First-principles data

At the r2SCAN meta-GGA level, the (110) surface of Y5Bi4S (space group I4/m) (6.8 Å film) shows an E$_{surf}$ of 0.83 J/m2.